DFT results

a-InGaZnO<sub>4</sub> (6.9 OH/nm²), surface Ga atom (bonded to 4 O, and to N of the adsorbate; 2.3 Å below the adsorbate-free surface's top heavy atom) beside intact adsorbed NH3, at a coverage of 0.86/nm² | r²SCAN+rVV10 (remark: one small patch, and a learned potential made the glass; the surface is metastable, as it has a lower form) | minimum bond distance r<sub>min</sub>(Ga–O): 1.86 Å | max. Ga-O bond distance: 1.96 Å | interatomic distance of the Ga-N bond (substrate to adsorbate): 2.12 Å